{"formula": "β-Si3N4", "sg": "P63/m", "case": "Y on Si's site, charge -2, spin 1/2, about Cs symmetry", "xc": "HSE06", "remark": "this charge is never the stable one", "net unpaired spin on all nitrogen atoms combined [electrons]": 0.32, "net unpaired spin on all silicon atoms combined [electrons]": 0.45, "net unpaired spin on all yttrium atoms combined [electrons]": 0.24}
{"formula": "sinoite (disilicon dinitride oxide)", "case": "oxygen divacancy, q = +1, S = 1/2, approximate Cs symmetry", "xc": "DD-PBE0 on HSE06 geometries", "remark": "this charge is never the stable one", "net unpaired spin on all nitrogen atoms combined [electrons]": 0.34, "net unpaired spin on all oxygen atoms combined [electrons]": 0.02, "net unpaired spin on all silicon atoms combined [electrons]": 0.63}